With transition-state theory on RPBE with r²SCAN+rVV10's prefactor, we obtain for a phosphorus adatom on copper (110) (remark: the same calculation in r2SCAN+rVV10 missed its lab check on barriers) a Γ_hop per path in the second easiest direction at 25 °C of 3.4e-12 s⁻¹, a Γ_hop per path in the second easiest direction at 100 °C of 2.3e-07 s⁻¹, a Γ_hop per path in the second easiest direction at 250 °C of 0.076 s⁻¹ and a Γ_hop per path in the second easiest direction at 400 °C of 86 s⁻¹.